First-principles data

1. 4H-carborundum, Cu dopant on a Si site (Cu_Si), 4H polytype, charge -2, spin 1/2, on the hexagonal site of Si, about Cs symmetry, nucleus: C with 4 Si at 1.88 to 1.90 Å, 4.76 Å from the atom with the most spin, mean of 4 alike: HSE06 isotropic ¹³C hyperfine coupling constant 3.09 MHz, ¹³C anisotropic hyperfine parameter b (A∥ = a + 2b) 0.86 MHz, spin density integrated over the atom's Voronoi cell 0.007 electrons, p contribution to the site's PAW-sphere spin magnetisation 0.004 electrons
2. MgO (space group Fm-3m), C on O's site, charge -1, spin 1/2, about D3d symmetry, nucleus: C with 6 Mg at 2.11 Å, part of the defect and with the most spin: HSE06 isotropic ¹³C hyperfine coupling constant 13.4 MHz, ¹³C anisotropic hyperfine parameter b (A∥ = a + 2b) 61.1 MHz, spin density integrated over the atom's Voronoi cell 0.697 electrons, site-projected net spin of s character (PAW sphere) 0.014 electrons, p contribution to the site's PAW-sphere spin magnetisation 0.348 electrons
3. C (space group Fd-3m), Mg on C's site, charge 0, spin 1, about C3v symmetry, nucleus: C with 3 C at 1.48 to 1.49 Å and 1 Mg at 1.86 Å, with the most spin, mean of 3 alike: PBEsol on HSE06 geometries (remark: not a gapped ground state in this method) isotropic ¹³C hyperfine coupling constant 14.9 MHz, ¹³C anisotropic hyperfine parameter b (A∥ = a + 2b) 19.8 MHz, spin density integrated over the atom's Voronoi cell 0.322 electrons
4. h-boron nitride (space group No. 194), C dopant on a B site (C_B), at the measured lattice, charge 0, spin 1/2, about C3v symmetry, nucleus: C with 3 N at 1.41 Å, part of the defect and with the most spin: HSE06 isotropic ¹³C hyperfine coupling constant 115 MHz, ¹³C anisotropic hyperfine parameter b (A∥ = a + 2b) 68.8 MHz, spin density integrated over the atom's Voronoi cell 0.562 electrons, site-projected net spin of s character (PAW sphere) 0.028 electrons, p contribution to the site's PAW-sphere spin magnetisation 0.354 electrons
5. elemental silicon-I, C at an interstitial site next to C at an interstitial site (Cᵢ–Cᵢ), charge -1, spin 1/2, about Cs symmetry, nucleus: C with 3 Si at 1.77 to 1.81 Å, part of the defect, 2.66 Å from the atom with the most spin: PBEsol on HSE06 geometries isotropic ¹³C hyperfine coupling constant -0.69 MHz, ¹³C anisotropic hyperfine parameter b (A∥ = a + 2b) -0.85 MHz, spin density integrated over the atom's Voronoi cell 0.015 electrons
6. baddeleyite (zirconium(IV) oxide), O vacancy next to a C dopant on an O site (V_O–C_O), charge +1, spin 1/2, on the O site with 4 Zr at a mean 2.21 Å and the O site with 3 Zr at a mean 2.09 Å, about C1 symmetry, nucleus: C with 4 Zr at 2.14 to 2.39 Å, part of the defect and with the most spin: r2SCAN on HSE06 geometries (remark: this charge is never the stable one; in a test radical the isotropic part was over 25% off the all-electron value) isotropic ¹³C hyperfine coupling constant 79.0 MHz, ¹³C anisotropic hyperfine parameter b (A∥ = a + 2b) 58.8 MHz
7. HfZrO4 (space group Pc), C on O's site next to a vacancy of O, polar orthorhombic phase, Hf and Zr in alternate (001) planes, charge +3, spin 1/2, on the O site with 1 Hf and 2 Zr at a mean 2.11 Å and the O site with 2 Hf and 1 Zr at a mean 2.11 Å, about C1 symmetry, nucleus: C with 1 O at 1.40 Å, 2 Hf at 2.19 to 2.42 Å and 1 Zr at 2.27 Å, part of the defect and with the most spin: PBEsol on HSE06 geometries isotropic ¹³C hyperfine coupling constant 48.7 MHz, ¹³C anisotropic hyperfine parameter b (A∥ = a + 2b) 57.4 MHz, spin density integrated over the atom's Voronoi cell 0.606 electrons
8. sapphire (aluminum(III) oxide), O interstitial next to a C dopant on an Al site (Oᵢ–C_Al), charge 0, spin 1/2, about C1 symmetry, nucleus: C with 3 O at 1.20 to 1.35 Å, part of the defect, 2.43 Å from the atom with the most spin: HSE06 (remark: this charge is never the stable one) isotropic ¹³C hyperfine coupling constant -4.40 MHz, ¹³C anisotropic hyperfine parameter b (A∥ = a + 2b) 6.36 MHz, spin density integrated over the atom's Voronoi cell 0.050 electrons, site-projected net spin of s character (PAW sphere) 0.001 electrons, p contribution to the site's PAW-sphere spin magnetisation 0.033 electrons